Formula	Space group	Method	Result	measured
HfTe5	Cmcm	vdW-DF3-opt2	density 6.84 g/cm³; energy above competing phases -1 meV/atom; states at Fermi level 0.08 per eV per atom	density 6.858 g/cm³ (X-ray lattice constants)
Sn3As2Se	Immm	DFT (r2SCAN)	density 6.55 g/cm³; energy above competing phases 59 meV/atom; cohesive energy 3.15 eV/atom; states at Fermi level 0.41 per eV per atom	-
F2HKMg	P2/m	r2SCAN+rVV10	density 2.73 g/cm³; energy above competing phases 14 meV/atom; cohesive energy 3.90 eV/atom	-
Ta5AlSb2	I4/mcm	r2SCAN+rVV10	density 13.58 g/cm³; energy above competing phases 45 meV/atom; cohesive energy 6.58 eV/atom; states at Fermi level 0.37 per eV per atom	-
MgMnPt	P4/nmm	DFT (r2SCAN)	density 9.46 g/cm³; energy above competing phases 83 meV/atom; cohesive energy 4.13 eV/atom; states at Fermi level 0.34 per eV per atom	-
AgCuO4Rh2	R-3m	r2SCAN+U	density 7.48 g/cm³; energy above competing phases 0 meV/atom	-
CaI3LaSi	P3m1	DFT (r2SCAN)	density 4.44 g/cm³; energy above competing phases 16 meV/atom; cohesive energy 3.96 eV/atom; states at Fermi level 0.14 per eV per atom	-
beta-brass (CuZn)	Pm-3m	DFT (r2SCAN)	density 8.61 g/cm³; energy above competing phases 2 meV/atom; cohesive energy 2.79 eV/atom; states at Fermi level 0.23 per eV per atom	density 8.32 g/cm³ (zhanghengite, calculated from X-ray cell)